Crystal, Case, Theory, Remark, Result
reaction in which H₂O₂ in water oxidizes the gallium–phosphorus bond of the GaP model cluster GaCl₂(H₂O)-PH₂, "stepwise oxidative pathway, 1 M etchant, 3 added explicit waters", ωB97M-V/SMD//B3LYP-D4, "this method missed its lab check; B3LYP-D4 and ωB97M-V disagree, so the saddle may be misplaced; probably too high, as this functional overestimates saddles with a long O-O bond; the metal has fewer neighbors than in many solids, so may react far more easily than its film; the metal may hold too few waters; ωB97M-V's barriers on metals are below measured ones", activation free energy at 25 °C (largest rise from the reactants or any earlier minimum) 109.0 kJ/mol; base-10 logarithm of the per-bond Eyring rate in s⁻¹ at 25 °C and an etchant concentration of 1 mol L⁻¹ -6.3
Ge-Si bond breaking by OH⁻(aq) in SiGe modeled as a Ge(OH)₂F-SiH₃ cluster, "3 added explicit waters, c(etchant) = 1 mol/L, along the associative path", ωB97M-V/SMD//B3LYP-D4, this method missed its lab check; ωB97M-V's barriers for Ge and SiGe are far above those from measured etch rates, activation free energy at 25 °C (largest rise from the reactants or any earlier minimum) 117.4 kJ/mol; base-10 logarithm of the per-bond Eyring rate in s⁻¹ at 25 °C and an etchant concentration of 1 mol L⁻¹ -7.8; dilute-limit log k at 25 °C (k = second-order Eyring rate constant per bond in M⁻¹ s⁻¹) -2.7
the aqueous cleavage of the Ga-P bond of Ga(OH)2(H2O)-PH2 (a cluster model of GaP) by HF, "2 further explicit waters, etchant at 1 mol/L, a path on which the metal first binds the new group", LC-ωPBE-D3(BJ)/SMD//B3LYP-D4, "this method missed its lab check; the metal has fewer neighbors than in many solids, so may react far more easily than its film; the metal may hold too few waters; ωB97M-V's barriers on metals are below measured ones", activation free energy at 25 °C (largest rise from the reactants or any earlier minimum) 53.9 kJ/mol; base-10 logarithm of the per-bond Eyring rate in s⁻¹ at 25 °C and an etchant concentration of 1 mol L⁻¹ 3.3
aqueous cleavage of the B-N bond of B(OH)2-NHBH2 (a cluster model of boron nitride) by F⁻, "3 added explicit waters, c(etchant) = 1 mol/L, along the associative path", LC-ωPBE-D3(BJ)/SMD//B3LYP-D4, this method missed its lab check, activation free energy at 25 °C (largest rise from the reactants or any earlier minimum) 119.8 kJ/mol; base-10 logarithm of the per-bond Eyring rate in s⁻¹ at 25 °C and an etchant concentration of 1 mol L⁻¹ -8.2
the aqueous cleavage of the Ge-S bond of Ge(OH)3-SGeH3 (a cluster model of sulfur-passivated germanium) by water, "3 further explicit waters, in pure water, associative path", r2SCAN-D4/SMD//B3LYP-D4, this method missed its lab check, activation free energy at 25 °C (largest rise from the reactants or any earlier minimum) 75.8 kJ/mol; log10 of the reaction rate per bond in 1/s from the Eyring equation for pure water at 25 °C -0.5
Ge-Si bond breaking by H₃PO₄(aq) in SiGe modeled as a Ge(SiH₃)(OH)₂-SiH₃ cluster, "reactants plus 3 explicit H2O, etchant conc. 1 M, direct non-adduct route", ωB97M-V/C-PCM//B3LYP-D4, this method missed its lab check; ωB97M-V's barriers for Ge and SiGe are far above those from measured etch rates, activation free energy at 25 °C (largest rise from the reactants or any earlier minimum) 167.2 kJ/mol; base-10 logarithm of the per-bond Eyring rate in s⁻¹ at 25 °C and an etchant concentration of 1 mol L⁻¹ -16.5
F⁻-induced Si–N bond scission in SiF₃-N(SiH₃)₂ (a cluster representing silicon nitride) in water, "3 added explicit waters, c(etchant) = 1 mol/L, along the associative path", r2SCAN-D4/SMD//B3LYP-D4, this method missed its lab check; ωB97M-V's Si-N barriers are far below those from measured etch rates, activation free energy at 25 °C (largest rise from the reactants or any earlier minimum) 42.3 kJ/mol; base-10 logarithm of the per-bond Eyring rate in s⁻¹ at 25 °C and an etchant concentration of 1 mol L⁻¹ 5.4
the aqueous cleavage of the Ge-H bond of Ge(GeH3)2(SiH3)-H (a cluster model of SiGe) by water, "3 further explicit waters, in pure water, direct path with no adduct", LC-ωPBE-D3(BJ)/SMD//B3LYP-D4, this method missed its lab check; ωB97M-V's barriers for Ge and SiGe are far above those from measured etch rates, activation free energy at 25 °C (largest rise from the reactants or any earlier minimum) 197.8 kJ/mol; log10 of the reaction rate per bond in 1/s from the Eyring equation for pure water at 25 °C -21.9